First-principles data

Crystal, Method, "W–C distance in the transition state, breaking bond [Å]", "Imaginary frequency of the transition state (magnitude, rigid slab) [1/cm]", Total net Bader charge of the adsorbed species in the TS geometry [e], ZPE correction to the forward barrier [eV]
the reaction W(C2H5)F* → WF* + C2H5* on W(110), rev-vdW-DF2, 2.67, 159, -0.43, -0.02